a-Al<sub>2</sub>O<sub>3</sub> (7.2 OH/nm²), Si atom (bonded to 2 Cl, and to O of the surface) of intact adsorbed SiCl2, surface coverage 0.90 nm⁻² / r2SCAN+rVV10 (remark: one small patch, and a learned potential made the glass; the surface is metastable, as it has a lower form; at best metastable, as a reacted form is lower; a bond of the surface opens) / shortest bond length Si-Cl 2.12 Å / longest bond length Si-Cl 2.21 Å / bond length Si-O (to the surface) 1.81 Å / height above the adsorbate-free surface's top heavy atom 0.7 Å
pristine surface of amorphous InGaZnO<sub>4</sub>, Si atom (bonded to 4 Cl, and to O of the surface) of intact adsorbed SiCl4, surface coverage 0.86 nm⁻² / r2SCAN+rVV10 (remark: one small patch, and a learned potential made the glass; at best metastable, as a reacted form is lower) / shortest bond length Si-Cl 2.08 Å / longest bond length Si-Cl 2.28 Å / bond length Si-O (to the surface) 1.74 Å / height above the adsorbate-free surface's top heavy atom -0.1 Å
β-Si<sub>3</sub>N<sub>4</sub> (0001) with surface densities of 6.0 nm⁻² for NH<sub>2</sub> and 6.0 nm⁻² for NH, Si atom (in Cl4H2NSi2; bonded to 3 Cl and Si) of the adsorbed product of the step N-Si(SiCl3)Cl2* + NH3 → N-Si(SiCl3)Cl(NH2)* + HCl (earlier: Si2Cl6 binds at N-H and loses Cl as HCl; SiCl3 = trichlorosilyl), surface coverage 0.67 nm⁻² / r2SCAN+rVV10 (remark: the product may have lower forms) / shortest bond length Si-Cl 2.05 Å / longest bond length Si-Cl 2.07 Å / bond length Si-Si 2.35 Å / height above the adsorbate-free surface's top heavy atom 3.0 Å
bare Ru(0001), Si atom (in Cl2Si; bonded to 2 Cl, and to 3 Ru of the surface) of reacted SiH2Cl2 (split into Cl2Si (on Ru) and 2 × H (on Ru)), coverage 0.99 per nm² / r2SCAN+rVV10 (remark: other products may be lower) / shortest bond length Si-Cl 2.05 Å / longest bond length Si-Cl 2.20 Å / shortest bond length Si-Ru (to the surface) 2.32 Å / longest bond length Si-Ru (to the surface) 2.76 Å / height above the adsorbate-free surface's top heavy atom 1.9 Å
Ir(111), with a quarter layer of O in fcc hollows (2×2), Si atom (bonded to 4 Cl) of intact adsorbed SiCl4, coverage 0.98 per nm² / r2SCAN+rVV10 (remark: at best metastable, as a reacted form is lower) / shortest bond length Si-Cl 2.01 Å / longest bond length Si-Cl 2.07 Å / height above the adsorbate-free surface's top heavy atom 2.8 Å
hydroxylated α-cristobalite SiO<sub>2</sub>(101) (single silanols, 4.9 OH/nm²), Si atom (in Cl4HOSi2; bonded to 3 Cl and Si) of the adsorbed product of the step O-Si(SiCl3)Cl2* + H2O → O-Si(SiCl3)Cl(OH)* + HCl (earlier: Si2Cl6 binds at O-H and loses Cl as HCl; SiCl3 = trichlorosilyl), surface coverage 0.61 nm⁻² / r2SCAN+rVV10 (remark: the product may have lower forms) / shortest bond length Si-Cl 2.03 Å / longest bond length Si-Cl 2.06 Å / bond length Si-Si 2.33 Å / height above the adsorbate-free surface's top heavy atom 2.9 Å
clean NiSi(010) (Pnma setting, b the shortest axis), Si atom (in Cl3Si; bonded to 3 Cl, and to Si of the surface) of reacted SiCl4 (split into Cl3Si (on Ni and Si) and Cl (on Si)), surface coverage 0.89 nm⁻² / r2SCAN+rVV10 (remark: the thin slab distorts; the surface is metastable, as it has a lower form; other products may be lower) / shortest bond length Si-Cl 2.04 Å / longest bond length Si-Cl 2.12 Å / bond length Si-Si (to the surface) 2.34 Å / height above the adsorbate-free surface's top heavy atom 2.2 Å